Simulation summary

Within r2SCAN, Mn2Fe5Co [P3m1] (remark: doubtful: a missing or small moment may come from starting with too little spin, or none) is found to have a density of states within about 0.2 eV of the Fermi level of 1.221 states/eV per atom.